Simulation summary

Al4BaCaPd2 (Amm2, orthorhombic) by r2SCAN => resistivity–mean free path product along the worst axis 23.7 ×10⁻¹⁶ Ω m²
Pd4YZn3 (R-3m, rhombohedral) by r2SCAN => resistivity–mean free path product along the worst axis 17.4 ×10⁻¹⁶ Ω m²
CoS6Zr3 (R-3, rhombohedral) by r2SCAN => resistivity–mean free path product along the worst axis 106 ×10⁻¹⁶ Ω m², current spin polarisation P -12 %
MgNiSn2 (Cmcm, orthorhombic) by r2SCAN => resistivity–mean free path product along the worst axis 17.6 ×10⁻¹⁶ Ω m²
Bi4La5Se (Immm, orthorhombic) by r2SCAN+rVV10 => resistivity–mean free path product along the worst axis 52.2 ×10⁻¹⁶ Ω m²
La2ZrAu3Al4 (P-4m2) by r2SCAN => resistivity–mean free path product along the worst axis 73.9 ×10⁻¹⁶ Ω m²
Ba2CuRhSb2 (P-6m2, hexagonal) by r2SCAN+rVV10 => resistivity–mean free path product along the worst axis 764 ×10⁻¹⁶ Ω m²
Pt2SiTi (Cmcm, orthorhombic) by r2SCAN => resistivity–mean free path product along the worst axis 27.7 ×10⁻¹⁶ Ω m²